Within MACE-MPA-0 (machine-learned potential), LaHgHfP3 (space group P21/m) (remark: without LO-TO splitting) is found to have a top zone-centre optical mode of 315 1/cm. Within GGA-PBEsol, MgScGa6 (space group P4/mmm) is found to have a resistivity ρ at 300 K of 15.3 μΩ·cm. Within PET-OMAD-S (machine-learned potential), ordered Sn0.5Ge0.25Si0.25 (space group R3m) is found to have a C44 of 24.84 GPa, a polycrystalline Poisson's ratio ν (Hill average) of 0.280, a Vickers hardness (empirical model) of 4.204 GPa, a longitudinal sound speed in the polycrystalline material of 4.243 km s⁻¹, an isotropic aggregate VS of 2.344 km s⁻¹ and a θD from the mean sound velocity of 257.0 K. Within GGA-PBEsol, Cu2AuIn2 (space group P3m1) is found to have a density of states within about 0.2 eV of the Fermi energy of 0.258 states/eV per atom, an isotropic shear modulus μ (Hill approximation) of 37.78 GPa, a Young's modulus (Voigt–Reuss–Hill average) of 101.3 GPa, a C11 of 152.8 GPa, a C12 of 99.46 GPa and a C13 of 54.54 GPa. Within GGA-PBEsol, ordered Cd0.4Zn0.6S0.6Se0.4 (space group R3m) (remark: doubtful) is found to have a mean electronic dielectric constant ε∞ of 6.869, a lattice thermal conductivity (κxx + κyy + κzz)/3 at 300 K of 5.102 W/mK, a κL (⊥ c, 300 K) of 5.747 W/mK, a lattice contribution to the c-axis thermal conductivity at 300 K of 3.813 W/mK, a mean κ_lat of the monoisotopic crystal at T = 300 K of 5.221 W/mK and a polarization-averaged long-wavelength refractive index of 2.621. LaAuZn2In (space group F222) was studied in GGA-PBEsol, where its density of states within about 0.4 eV of the Fermi energy equals 0.635 states/eV per atom. ordered Sc0.25Ga0.25Al0.5N (space group Cmmm) was studied in GGA-PBEsol, where its enthalpy of formation equals -1.17 eV atom⁻¹. Within r²SCAN, GeSe2O6 (space group P21/c) is found to have an enthalpy of formation of -1.12 eV atom⁻¹. ScMoN3 (space group Ama2) was studied in r²SCAN, where its cell volume per atom equals 13.1 Å³ per atom. Zr3Si3N8 (space group R-3m) was studied in r²SCAN, where its cell volume per atom equals 10.9 Å³ per atom. Within PET-MAD-S 1.6 (machine-learned potential), KRb3Pt2H4 (space group P-4m2) is found to have a cell volume per atom of 25.4 Å³ per atom. ScRhPt2 (space group P4/mmm) (+2% uniaxial strain along [100], other dimensions held) was studied in revTPSS, where its theoretical VBM–CBM gap equals 0.00 eV.